Simulation summary

With r²SCAN on HSE06 geometries, we obtain for the Si–Al complex (Si_{Hf}–Al_{Hf}) in ordered Hf0.5Zr0.5O2 in #7 (polar orthorhombic phase, Hf and Zr in alternate (001) planes, charge 0, spin 1/2, about C1 symmetry, nucleus: O with 2 Hf at 2.04 to 2.13 Å and 1 Zr at 2.15 Å, 4.85 Å from the atom with the most spin) (remark: a lower, rearranged state exists) a ¹⁷O C_Q of 1.17 MHz and a Voronoi spin population of the atom of 0.023 electrons. With r²SCAN on HSE06 geometries, we obtain for C on O's site next to Y on Hf's site in monoclinic HfO2 in P21/c (charge +2, spin 1/2, on the O site with 3 Hf at a mean 2.08 Å, about C1 symmetry, nucleus: O with 4 Hf at 2.12 to 2.28 Å, 2.56 Å from the atom with the most spin) a ¹⁷O C_Q of -1.10 MHz and a Voronoi spin population of the atom of 0.021 electrons. Calculations on the C–Be complex (C_{O}–Be_{Ga}) in beta-Ga2O3 in #12 (charge 0, spin 1/2, on the Ga site with 4 O at a mean 1.84 Å and the O site with 3 Ga at a mean 1.87 Å, about C1 symmetry, nucleus: O with 1 C at 1.47 Å and 3 Ga at 1.99 to 2.23 Å, 1.47 Å from the atom with the most spin) with r²SCAN on HSE06 geometries (remark: this charge is never the stable one) yield a ¹⁷O C_Q of -6.63 MHz and a Voronoi spin population of the atom of 0.052 electrons. Calculations on the F–F complex (F_{i}–F_{O}) in monoclinic ZrO2 (charge -1, spin 1/2, on the O site with 3 Zr at a mean 2.09 Å, about C1 symmetry, nucleus: O with 4 Zr at 2.13 to 2.30 Å, 2.3 Å from the atom with the most spin) with r²SCAN on HSE06 geometries yield a ¹⁷O C_Q of -0.88 MHz and a Voronoi spin population of the atom of 0.033 electrons. Calculations on the N–Ca complex (N_{O}–Ca_{Al}) in alpha-Al2O3 in #167 (charge -1, spin 1/2, about C1 symmetry, nucleus: O with 4 Al at 1.85 to 1.97 Å, 2.63 Å from the atom with the most spin) with r²SCAN on HSE06 geometries yield a ¹⁷O C_Q of 2.11 MHz and a Voronoi spin population of the atom of 0.025 electrons. Calculations on the vacancy–Ti complex (Vac_{O}–Ti_{Mg}) in rock salt MgO (charge -1, spin 3/2, about C4v symmetry, nucleus: O with 5 Mg at 2.01 to 2.12 Å and 1 Ti at 2.24 Å, 2.24 Å from the atom with the most spin, mean of 4 alike) with r²SCAN on HSE06 geometries yield a ¹⁷O C_Q of 0.23 MHz and a Voronoi spin population of the atom of 0.069 electrons. With r²SCAN on HSE06 geometries, we obtain for Zn on Sn's site next to interstitial H in rutile SnO2 in P42/mnm (charge 0, spin 1/2, about C1 symmetry, nucleus: O with 2 Sn at 2.15 to 2.16 Å and 1 Zn at 2.35 Å, with the most spin) a ¹⁷O C_Q of -11.9 MHz and a Voronoi spin population of the atom of 0.818 electrons. With r²SCAN on HSE06 geometries, we obtain for the Zr–Ga complex (Zr_{Si}–Ga_{Si}) in quartz (SiO2) in #154 (charge 0, spin 1/2, about C1 symmetry, nucleus: O with 1 Ga at 1.93 Å and 1 Zr at 2.05 Å, with the most spin) (remark: HSE06, which gave the structure, may spread the hole too far) a ¹⁷O C_Q of -12.1 MHz and a Voronoi spin population of the atom of 0.721 electrons.